Ce3UO8 [R-3m]; r²SCAN+U; mean Bader basin volume (Ce) 15.5 Å³; mean Bader basin volume (U) 14.6 Å³; mean Bader basin volume (O) 12.7 Å³
CoNiPt [P2_1/m]; r²SCAN; mean Bader basin volume (Co) 10.4 Å³; mean Bader basin volume (Ni) 10.7 Å³; mean Bader basin volume (Pt) 16.3 Å³
Sc2ZrN2 [Immm]; r²SCAN; mean Bader basin volume (Sc) 10.9 Å³; mean Bader basin volume (Zr) 21.0 Å³; mean Bader basin volume (N) 14.1 Å³
AgCoF4 [Cmmm]; r²SCAN+U; mean Bader basin volume (Ag) 18.1 Å³; mean Bader basin volume (Co) 7.7 Å³; mean Bader basin volume (F) 14.3 Å³
AgGeS2 [Pmn2_1]; r²SCAN; mean Bader basin volume (Ag) 21.4 Å³; mean Bader basin volume (Ge) 16.3 Å³; mean Bader basin volume (S) 24.7 Å³
TaIrZn2 [Pmmn]; r²SCAN; mean Bader basin volume (Ta) 14.0 Å³; mean Bader basin volume (Ir) 21.5 Å³; mean Bader basin volume (Zn) 12.8 Å³
Rh3Zn [C2/m]; r²SCAN; mean Bader basin volume (Rh) 14.6 Å³; mean Bader basin volume (Zn) 10.7 Å³
MgPd4Ga2Al [R-3m]; r²SCAN; mean Bader basin volume (Mg) 5.3 Å³; mean Bader basin volume (Pd) 19.8 Å³; mean Bader basin volume (Ga) 13.3 Å³; mean Bader basin volume (Al) 6.4 Å³
YNi5Ge3 [Pnma]; r²SCAN; mean Bader basin volume (Y) 14.3 Å³; mean Bader basin volume (Ni) 12.6 Å³; mean Bader basin volume (Ge) 15.3 Å³
SrNiZrS3 [Cmcm]; r²SCAN; mean Bader basin volume (Sr) 17.8 Å³; mean Bader basin volume (Ni) 12.4 Å³; mean Bader basin volume (Zr) 12.7 Å³; mean Bader basin volume (S) 24.5 Å³
Sr2Pt2Zn [Immm]; r²SCAN; mean Bader basin volume (Sr) 19.3 Å³; mean Bader basin volume (Pt) 29.5 Å³; mean Bader basin volume (Zn) 19.4 Å³
MgPuO4 [P2_1/c]; r²SCAN+U; mean Bader basin volume (Mg) 4.9 Å³; mean Bader basin volume (Pu) 13.8 Å³; mean Bader basin volume (O) 14.6 Å³